Calculated properties

MnFe₂Pt₃Ni₆ (space group Pmm2), [001]–[100] shear strain: +1.5%
functional: SevenNet-l3i5 (machine-learned potential)
strain energy: 0.737 meV/atom
shear stress σs: 1.276 GPa

GeBi₂Sb₂Te₇ (space group P3̄m1), -4.5% strain along the [112̄0] axis, no transverse cell relaxation
functional: rev-vdW-DF2
strain energy: 17.52 meV/atom
axial stress under uniaxial loading (tensile positive): -3.968 GPa

HfTiNi2Si4 (space group Pm), +2% uniaxial strain along [100], other dimensions held
functional: MACE-MPA-0 (machine-learned potential)
strain energy: 4.084 meV/atom
axial stress under uniaxial loading (tensile positive): 4.511 GPa

In2GaAlO6 (space group P-6m2), +2% biaxial strain in the (11-20) plane
functional: DFT (LDA)
strain energy: 8.259 meV/atom
mean biaxial stress (tension positive): 5.973 GPa

CoNiB₂ (space group P2₁/m), uniaxial strain ε = -0.8% along [001]
functional: PET-OMAD-S (machine-learned potential)
strain energy: 0.452 meV/atom
axial stress under uniaxial loading (tensile positive): -2.438 GPa

In₅Ga₃Se₅S₃ (space group Pm), biaxially strained by +2% in the (001) plane
functional: SevenNet-0+D3(BJ) (machine-learned potential)
strain energy: 6.087 meV/atom
mean biaxial stress (tension positive): 1.745 GPa

BiSb3Se2Te4, sheet, +0.5% uniaxial strain along a shortest lattice vector
functional: DFT-PBEsol
strain energy: 0.147 meV/atom
uniaxial stress (tension positive): 0.320 N/m

BaSrZr₂O₆ (space group Pmm2), biaxially strained by -0.75% in the (001) plane
functional: DFT-PBE
strain energy: 1.584 meV/atom
mean biaxial stress (tension positive): -2.288 GPa

TaNbMoP3 (space group R3), +1.6% biaxial strain in the (10-10) plane
functional: SevenNet-0 (machine-learned potential)
strain energy: 7.114 meV/atom
mean biaxial stress (tension positive): 4.545 GPa

B20 CoSi (space group P2₁3), uniaxial strain ε = -3% along [001]
functional: GFN1-xTB (tight binding)
strain energy: 8.528 meV/atom
axial stress under uniaxial loading (tensile positive): -8.105 GPa

Fe₅CoNi₄ (space group C2/m), [010]–[001] shear strain: +4.5%
functional: PET-OMat-S (machine-learned potential)
strain energy: 8.337 meV/atom
shear stress σs: 5.312 GPa

Ti₄GaAl₃ (space group Pmmm), biaxially strained by +1.5% in the (010) plane
functional: MACE-MPA-0 (machine-learned potential)
strain energy: 5.443 meV/atom
mean biaxial stress (tension positive): 3.579 GPa

ScInN₂ (space group R3̄m), uniaxial strain ε = +1.5% along [11̄00]
functional: PET-MAD-S 1.6 (machine-learned potential)
strain energy: 2.680 meV/atom
axial stress under uniaxial loading (tensile positive): 4.732 GPa

Ba₂RuPbO₆ (space group P4/mmm), +3.6% strain along the [100] axis, no transverse cell relaxation
functional: DFT-PBEsol
remark: doubtful
strain energy: 12.12 meV/atom

Ba2TiSnO6 (space group P4mm), -1% biaxial strain in the (001) plane
functional: PET-OMAD-S (machine-learned potential)
strain energy: 2.608 meV/atom
mean biaxial stress (tension positive): -3.159 GPa

NaBaZrBiO₆ (space group F4̄3m), biaxially strained by +1.2% in the (001) plane
functional: DFT-PBE
strain energy: 3.678 meV/atom
mean biaxial stress (tension positive): 3.441 GPa